DFT results

## decomposition of surface-bound Ni(CH3N(CH2)CH2CH(CH3)O) to adsorbed Ni and adsorbed CH3N(CH2)CH2CH(CH3)O on nickel (111)
rev-vdW-DF2 results
remark: DFT didn't follow the whole path
d(Ni–C) at the transition state for the bond being cleaved: 2.46 Å
TS imaginary mode frequency with a frozen slab (absolute value): 58 cm^-1
net QTAIM charge on the adsorbate in the transition state: -0.62 e
ΔE_ZPE‡ for the forward reaction: -0.03 eV

## bare tetragonal W2N(001), of the β-Mo2N type, ordered monolayer of the thiol C8H18S (R-SH → RS* + ½ H2, R = octyl), 5.46 molecules per nm², 1 per cell
optB88-vdW on rev-vdW-DF2 geometries results
remark: not checked against measurements; the uncoated surface has a lower, rebuilt form
SAM formation energy per molecule vs the unfunctionalized surface and gas-phase precursor (negative if exothermic): -3.11 eV

## bare rutile TiO2(110), ordered monolayer of the phosphonic acid C11H25O3P (R-PO(OH)2 → RPO3H* + H*, R = undecyl, H* on a surface anion), 5.23 molecules/nm², 2 per cell
r²SCAN+rVV10 on rev-vdW-DF2 geometries results
remark: not checked against measurements; sensitive to the slab's thickness; not every molecule is bonded to the surface; protons moved, so the layer isn't quite the equation's product
SAM formation energy per molecule vs the unfunctionalized surface and gas-phase precursor (negative if exothermic): -2.92 eV

## zinc blende Al0.67Sc0.33N with Zn on 2.08% of the cation sites and Si on 2.08% of the cation sites, stress-free, one quasi-random Al30Sc16SiZnN48 cell
DFT-LDA results
remark: not checked against measurements
lattice constant a: 4.494 Å

## H2(ads) → 2 H(ads) on Mo(110) with 6.2 preadsorbed I atoms per nm², lateral cell area: 1.12 nm²
harmonic transition-state theory on optB88-vdW//rev-vdW-DF2 results
remark: the same calculation in rev-vdW-DF2 missed its lab check on clean surfaces' barriers
log10 of the forward rate constant in s⁻¹ at 200 °C: 12.7
log10 of the forward rate constant in s⁻¹ at 300 °C: 12.8
log10 of the forward rate constant in s⁻¹ at 400 °C: 12.8
log10 kb (s⁻¹ per site, unit coverages) at 300 °C: 5.0
log10(reaction probability per collision from the gas) at 300 °C, site blocking by the layer ignored: -1.1

## rock-salt PbSe in Fm-3m, C on Pb's site
DD-RSH-CAM results
remark: a lower state may be missing; spin-orbit coupling matters here, and is left out; this method missed its lab check
(2+/+) level relative to the valence band maximum: 0.43 eV
(2+/+) level's depth below the conduction band minimum: 0.10 eV

## reaction Rh(C2H4)2(Cp)* → Rh(cyclo[CCHCHCHCH])(C2H4)2* + H* on Rh(100)
r²SCAN+rVV10//rev-vdW-DF2 results
remark: the same calculation in rev-vdW-DF2 missed its lab check; the barrier may be far too high, as the path may not begin at the reactant's lowest pose
TS energy vs. gas-phase reactant: -3.69 eV

## product complex of the gas-phase ligand exchange Pt(CH3)2(cod) + AlI3 → Pt(CH3)(cod)I + Al(CH3)I2, singlet; cod: 1,5-cyclooctadiene
ωB97X-D3(BJ) results
separation of the aluminum and carbon atoms between which the reaction forms a bond: 1.94 Å
MBO(Al–C) for the bond formed during the reaction: 1.17

## sublimation 1/2 Ga2(C6H14NO)2(Me)4(s) → GaC8H20NO(g) (C6H14NO has SMILES CC(C)N([O-])C(C)C), molecular crystal, P-1, Z = 1 per primitive cell, hypothetical packing taken from the Al analogue
rev-vdW-DF2 results
remark: this method missed its lab check on differences between like compounds
ΔZPE of sublimation: -6.6 kJ mol⁻¹

## HZO (HfZrO4) in Pc, Ga atom occupying a Hf lattice site next to a F atom occupying an O lattice site, polar orthorhombic phase, Hf and Zr in alternate (001) planes, charge -1, spin 1/2, on the O site with 2 Hf and 1 Zr at a mean 2.11 Å, about C1 symmetry, nucleus: O with 1 Ga at 1.97 Å, 1 Hf at 2.09 Å and 1 Zr at 2.10 Å, 1.97 Å from the atom with the most spin
r²SCAN on HSE06 geometries results
remark: this charge is never the stable one; in a test radical the isotropic part was over 25% off the all-electron value
¹⁷O Fermi contact term: -108 MHz
electron–nuclear dipolar coupling constant T for ¹⁷O (A∥ = A_iso + 2T): -11.7 MHz

## baddeleyite-type hafnium oxide, Zr atom occupying a Hf lattice site next to a F atom occupying an O lattice site, charge 0, spin 1/2, on the O site with 3 Hf at a mean 2.08 Å, about C1 symmetry, nucleus: Hf with 7 O at 2.05 to 2.25 Å, 3.36 Å from the atom with the most spin
DD-PBE0 on HSE06 geometries results
remark: hardly checked against measurements for such a metal; the isotropic part lacks core polarization
isotropic component of the ¹⁷⁷Hf hyperfine tensor: 16.7 MHz
¹⁷⁷Hf anisotropic hyperfine parameter b (A∥ = a + 2b): -0.44 MHz

## Si dangling bond (backed by three O) with added O near the interface of SiO2 on Si(110), 4.3 Å into the a-SiO2 from interface 2
HSE06 hybrid DFT results
remark: one site in one model
total spin magnetisation in charge state 0: 1 μ_B
nearest-neighbour distance of the O atom (O–Si), q = 0: 1.653 Å
Q(O) from IAO analysis, charge state 0: -0.48 e
Hirshfeld spin on the main spin-bearing atom, O, q = 0: 0.87 μ_B

## α-quartz SiO2(0001) with 9.7 geminal silanols per nm², after 6.3 exchanges per nm² of OH for F, one impact of a neutral 50 eV Ar atom, incident along the normal, aimed at a point 0.1 Å from the highest Si atom, on a line that passes 1.10 Å from F 0.1 Å above the top and 1.50 Å from O 0.4 Å below the top, slab at 0 K, depths below the host's highest atom, negative above it
r²SCAN molecular dynamics results
remark: one trajectory, not a mean
PE gain (t = 27.9 fs): 15.28 eV
PE gain (t = 47 fs): 23.10 eV
PE gain (t = 68 fs): 31.13 eV
PE gain (t = 92 fs): 29.83 eV
PE gain (t = 141.5 fs): 26.58 eV
PE gain (t = 165.5 fs): 26.76 eV

## NO/GaAs(110) adsorption system with a bare substrate, adsorbed without dissociation, 0.74/nm²
r²SCAN+rVV10 results
remark: this method missed its lab check
ΔE_ads (negative means binding): -0.52 eV

## a-InGaZnO4 (low density, 5.53 g/cc), O atom (neighbours Ga at 1.88 Å (which has 4 O), Ga at 1.91 Å (4 O), Zn at 2.06 Å (4 O), Zn at 2.40 Å (4 O); 2.29 Å from the defect) at an O vacancy (charge 0; the missing O was bonded to 1 In, 1 Ga and 1 Zn; nearest metals Zn at 2.2 Å, In at 2.2 Å, Ga at 2.6 Å, Zn at 3.2 Å and Zn at 3.3 Å)
r²SCAN with a full core hole results
remark: such values missed their lab check; a learned potential made the glass; it may ionize in a larger cell
E_onset(with defect) − E_onset(without defect) for the same atom's O K-edge absorption: -0.06 eV
O K-edge NEXAFS centroid shift referenced to the same atom without the defect: -0.25 eV

## dissociation of CHOH* into HCO* and H* on N-terminated ε-TaN(10-11)
harmonic transition-state theory on rev-vdW-DF2 results
remark: this method missed its lab check on barriers
log10 of the forward rate constant in s⁻¹ at 200 °C: 8.8
log10 of the forward rate constant in s⁻¹ at 300 °C: 9.5
log10 of the forward rate constant in s⁻¹ at 400 °C: 9.9
log10 kb (s⁻¹ per site, unit coverages) at 300 °C: -8.2

## a-InGaZnO (In:Ga:Zn = 5:1:6), O atom (bonded to 4 In; 3.71 Å from the defect) at an O vacancy with one H 3.2 Å away (charge -1; as H on metal; the missing O was bonded to 1 In, 1 Ga and 1 Zn; the metals nearest to the vacant site are In at 1.7 Å, In at 2.0 Å, In at 2.3 Å, Zn at 2.3 Å and Zn at 3.7 Å)
HSE06 on r²SCAN geometries results
remark: such values missed their lab check; a learned potential made the glass; the structure isn't a minimum in HSE06; metals trap two of the electrons, and in HSE06 such forms are almost never as stable as charge +1
oxygen-17 quadrupolar coupling C_Q: -2.60 MHz

## tantalum disilicide (TaSi2) in P6222, migration of the Fe interstitial
r2SCAN meta-GGA results
Bader charge on Fe at the saddle point: -0.68 e
magnetic moment of Fe at the transition state: 1.72 μ_B
saddle-point relaxation volume: 16.2 Å³
shortest Fe-Si interatomic distance at the saddle point: 2.08 Å
shortest Fe-Ta interatomic distance at the saddle point: 2.37 Å

## B3-type AlN with cation-site occupancies of 25% Be and 25% Ge, 0 GPa, Al24Be12Ge12N48 quasirandom supercell, single configuration
r2SCAN meta-GGA results
remark: not checked against measurements
lattice constant a: 4.297 Å

## reaction Al(CH3CH(CH2)CH3)3* → Al(CH3CH(CH2)CH3)2* + CH3CH(CH2)CH3* on Al-terminated RuAl(100) precovered with 1.9 Me-amd per nm², 1.61 nm² cell, Me-amd: N,N'-dimethylacetamidinate
rev-vdW-DF2 results
remark: this method missed its lab check on clean surfaces' barriers; the barrier may be far too high, as the path may not begin at the reactant's lowest pose; the saddle has no imaginary mode on a rigid slab
activation energy from the adsorbed reactant: 0.61 eV

## reaction Ni(CH2CHCH2)(Cp)* → Ni(CH2CCH2)(Cp)* + H* on Si-terminated NiSi2(111) precovered with 5.2 CH2CHCH2 per nm², lateral cell area: 1.15 nm²
rev-vdW-DF2 results
remark: this method missed its lab check on clean surfaces' barriers; the layer has a lower arrangement that the search missed; the surface itself rearranges; counts from the reactant's rearranged layer; the top may be too high, as its layer is in a higher form than the reactant's; the search may have missed a lower arrangement of the layer; it binds differently on the clean surface; the clean surface's value is doubtful
coverage-induced shift of the transition-state energy from its clean-surface value, both relative to the gas phase: 2.61 eV

## zinc blende SiGe, Se atom occupying a Si lattice site, an ordered alloy, charge +1, spin 1/2, about Td symmetry, nucleus: Ge with 4 Si at 2.40 Å, 6.6 Å from the atom with the most spin, mean of 12 alike
HSE06 hybrid DFT results
remark: the isotropic part lacks core polarization
smallest-magnitude principal value of the ⁷³Ge hyperfine tensor: -2.41 MHz
⁷³Ge hyperfine principal value A2 (ordered by magnitude): -2.42 MHz
largest-magnitude principal value of the ⁷³Ge hyperfine tensor: -2.43 MHz

## NbP in I41md, free-standing 1.75 nm thick (112) film, 16 atomic layers, unlike faces with the top one Nb-terminated, 300 K, current along [11-1]
PBEsol on rescaled r²SCAN geometries results
remark: not checked against measurements; functionals differ widely on its moments
width-normalised Sharvin conductance GSh/W: 2.47 G₀/nm
Sharvin conductance per unit cross section GSh/A: 0.110 ×10¹⁵ S/m²
ballistic conductance per area normalized to the bulk value: 2.87
fraction of bulk conductivity at the same constant scattering time: 1.57

## silicon (Si), interstitial C next to a substitutional Te dopant, lowest-energy configuration for each charge state
DD-r²SCAN results
relaxation volume (charge state +2, electron reservoir at the VBM): 19.4 Å³
defect relaxation volume in charge state +2 at EF = E_CBM: 14.0 Å³
lower bound over defect orientations of the formation energy change per unit tensile biaxial strain in the (001) plane, charge +2, Fermi level at VBM: -269 meV/%
largest (most positive) strain derivative of the formation energy among defect orientations, (001) biaxial tension, charge state +2, Fermi level at the valence band maximum: -29 meV/%
strain derivative of the defect formation energy for uniaxial stress along [110] (tensile strain positive), charge state +2, EF at the VBM, minimum over defect orientations: -161 meV/%
max ∂E_form/∂ε for [110] uniaxial stress, tension positive, maximum taken over orientations, charge state q = +2, εF = VBM: 21 meV/%